PBE spin-spin tensor run on NV⁻ center in 3C-SiC with three Sn atoms at back sites under (+0.1, +0.1, −1)% strain finished: zero-field splitting parameter D = 1467 MHz